First-principles data

A S-for-O substitution (next to 1 Ni) in NiBi2O6 [P4_2/mnm] (1 in 24) was studied in r²SCAN+rVV10, where its density of states within about 0.4 eV of the Fermi level equals 0.112 states/eV per atom, its spin polarisation near the Fermi level equals 14.79 %, its net spin moment of the cell equals 7.529 μB and its largest spin moment on one atom equals 1.658 μB.

A neutral Al vacancy in Ti2Co3Al [P4/mmm] (24-atom cell) was studied in GGA-PBEsol, where its density of states within about 0.4 eV of the Fermi level equals 0.784 states/eV per atom, its spin polarisation near the Fermi level equals 20.26 %, its net spin moment of the cell equals 4.636 μB and its largest spin moment on one atom equals 0.797 μB.